Q: What does ωB97M-V//ωB97X-D3(BJ) give for the gas-phase ligand exchange Rh(Me-amd)(CO)2 + Al(CH3)3 → Rh(CH3)(CO)2 + Al(Me-amd)(CH3)2 (Me-amd: N,N'-dimethylacetamidinate) (remark: not checked against measurements; one step's saddle wasn't found in DFT)?
A: The transition-state enthalpy at 298 K (relative to the separated reactants, singlet path, step 1 of 2) is -58.3 kJ/mol.

Task: estimate the ωB97M-V//ωB97X-D3(BJ) result for InF3 + SiCl4 → InClF2 + SiCl3F (gas-phase ligand exchange) (remark: not checked against measurements; part of the path wasn't followed, so the barrier may be higher).
Answer: transition-state enthalpy at 298 K (relative to the separated reactants, singlet path) -26.8 kJ/mol

Q: What does PBE0-D3(BJ)//ωB97X-D3(BJ) give for the reaction of IrCl3 with SiH2Cl2 to form Ir(SiHCl2)Cl2 and HCl in the gas phase (remark: not checked against measurements; strong spin-orbit coupling is left out)?
A: The transition-state enthalpy at 298 K (relative to the separated reactants, triplet path, step 2 of 2) is -66.8 kJ/mol.

Q: What does PW6B95-D3(BJ)//ωB97X-D3(BJ) give for the gas-phase ligand-exchange reaction Ir(acac)(CO)2 + AlH(CH3)2 → IrH(CO)2 + Al(acac)(CH3)2 (acac: acetylacetonate) (remark: not checked against measurements; a lower saddle may exist)?
A: The transition-state enthalpy at 298 K (relative to the separated reactants, singlet path, step 1 of 2) is -56.2 kJ/mol.

Task: estimate the ωB97M-V//ωB97X-D3(BJ) result for the gas-phase addition Ta((CH3)3CN)(N(CH3)2)3 + BCl3 → Ta(BCl2NC(CH3)3)(N(CH3)2)3Cl (remark: not checked against measurements; a lower saddle may exist).
Answer: transition-state enthalpy at 298 K (relative to the separated reactants, singlet path, step 2 of 2) -120.4 kJ/mol

Task: estimate the CCSD(T)//ωB97X-D3(BJ) result for WHF5 + AlH3 → WH2F4 + AlH2F (gas-phase ligand exchange) (remark: not checked against measurements; one step's saddle wasn't found in DFT; its basis overbinds saddles with such heavy atoms, so the barrier is probably too low).
Answer: transition-state enthalpy at 298 K (relative to the separated reactants, singlet path, step 2 of 2) -161.3 kJ/mol

Q: What does PW6B95-D3(BJ)//ωB97X-D3(BJ) give for RhF6 + In(CH3)3 → Rh(CH3)F5 + In(CH3)2F (gas-phase ligand exchange) (remark: not checked against measurements; DFT didn't confirm the whole path)?
A: The transition-state enthalpy at 298 K (relative to the separated reactants, quartet path, step 2 of 2) is -342.3 kJ/mol.

Task: estimate the PW6B95-D3(BJ)//ωB97X-D3(BJ) result for the gas-phase ligand exchange Ir(Me-amd)(CO)2 + SiH3N(CH3)2 → Ir(N(CH3)2)(CO)2 + SiH3N(C(CH3)(NCH3))(CH3) (Me-amd: N,N'-dimethylacetamidinate) (remark: not checked against measurements; a far lower saddle may exist).
Answer: transition-state enthalpy at 298 K (relative to the separated reactants, singlet path, step 2 of 2) 67.7 kJ/mol

Task: estimate the r²SCAN-D4//ωB97X-D3(BJ) result for the vapor-phase silylation Rh(acac)(1,5-cod) + SiHCl3 → Rh(SiCl3)(1,5-cod) + Hacac (Hacac: acetylacetone (enol), acac: acetylacetonate, cod: 1,5-cyclooctadiene) (remark: not checked against measurements).
Answer: transition-state enthalpy at 298 K (relative to the separated reactants, singlet path, step 2 of 2) 53.6 kJ/mol

Q: What does PW6B95-D3(BJ)//ωB97X-D3(BJ) give for the gas-phase ligand exchange Ti(CH3)2Cp2 + AlCl3 → Ti(CH3)2CpCl + AlCpCl2 (remark: not checked against measurements; a lower saddle may exist)?
A: The transition-state enthalpy at 298 K (relative to the separated reactants, singlet path, step 1 of 2) is 25.5 kJ/mol.

Task: estimate the PW6B95-D3(BJ)//ωB97X-D3(BJ) result for SnCl2 + SiF4 → SnClF + SiClF3 (gas-phase ligand exchange) (remark: not checked against measurements).
Answer: transition-state enthalpy at 298 K (relative to the separated reactants, singlet path, step 1 of 2) 48.0 kJ/mol

Q: What does CCSD(T)//ωB97X-D3(BJ) give for the homogeneous gas-phase ligand metathesis RhCl3 + SiH3N(CH3)2 → Rh(N(CH3)2)Cl2 + SiH3Cl (remark: not checked against measurements; the saddle lies below the separated products; a ground state's spin is unsure; part of the path wasn't followed, so the barrier may be higher; its basis overbinds saddles with such heavy atoms, so the barrier is probably too low)?
A: The transition-state enthalpy at 298 K (relative to the separated reactants, singlet path) is -125.1 kJ/mol.

Task: estimate the PW6B95-D3(BJ)//ωB97X-D3(BJ) result for the gas-phase ligand exchange Sc(Me-amd)3 + BH3 → ScH(Me-amd)2 + BH2N(C(CH3)(NCH3))(CH3) (Me-amd: N,N'-dimethylacetamidinate) (remark: not checked against measurements; a lower saddle may exist).
Answer: transition-state enthalpy at 298 K (relative to the separated reactants, singlet path, step 2 of 2) -0.3 kJ/mol

Q: What does ωB97M-V//ωB97X-D3(BJ) give for the gas-phase protolysis Mo((CH3)3CN)2Cl2 + N2H4 → Mo((CH3)3CN)2(NH2NH)Cl + HCl (remark: this method missed its lab check on activation energies)?
A: The transition-state enthalpy at 298 K (relative to the separated reactants, singlet path, step 1 of 2) is -3.0 kJ/mol.

Q: What does r²SCAN-D4//ωB97X-D3(BJ) give for the gas-phase ligand exchange Pt(MeCp)(CH3)3 + Al(C2H5)3 → Pt(C2H5)(MeCp)(CH3)2 + Al(C2H5)2(CH3) (remark: not checked against measurements; a lower saddle may exist)?
A: The transition-state enthalpy at 298 K (relative to the separated reactants, singlet path, step 1 of 2) is 47.7 kJ/mol.

Q: What does r²SCAN-D4//ωB97X-D3(BJ) give for the gas-phase silylation Ni(Me-amd)2 + Si2H6 → Ni(Me-amd)(SiH3) + SiH3N(C(CH3)(NCH3))(CH3) (Me-amd: N,N'-dimethylacetamidinate) (remark: not checked against measurements; spin-contaminated; a far lower saddle may exist)?
A: The transition-state enthalpy at 298 K (relative to the separated reactants, singlet path, step 1 of 2) is 31.3 kJ/mol.